Calculated properties

Calculations on HgCdSeTe [P3m1] with r2SCAN yield a lattice constant a of 4.504 Å, a lattice constant c of 14.74 Å, a volumetric mass density of 6.663 g/cm^3, a mean nearest-neighbour distance of 2.736 Å, a shortest Cd–neighbor distance in the first coordination shell of 2.709 Å and a maximum first-shell Cd–neighbour separation r_max of 2.857 Å.

With r2SCAN, we obtain for Fe5 Ti4 Zr1 [P4/mmm] (external pressure of 6 GPa) a lattice constant a of 2.950 Å, a lattice constant c of 14.81 Å, a volumetric mass density of 7.239 g/cm^3, a mean nearest-neighbour distance of 2.540 Å and a ⟨d⟩ from the Ti site to its 8 NNs of 2.533 Å.

Calculations on Mn1 Ni4 Pt3 [P4/mmm] with PBEsol (remark: not the ground state) yield a lattice constant a of 2.685 Å, a lattice constant c of 13.91 Å, a volumetric mass density of 14.49 g/cm^3, a mean nearest-neighbour distance of 2.553 Å, a shortest Pt–neighbor distance in the first coordination shell of 2.596 Å and a maximum first-shell Pt–neighbour separation r_max of 2.685 Å.

With r2SCAN, we obtain for Mo4 Nb3 W2 [P-3m1] a lattice constant a of 4.512 Å, a lattice constant c of 8.346 Å, a volumetric mass density of 11.62 g/cm^3 and a mean nearest-neighbour distance of 2.745 Å.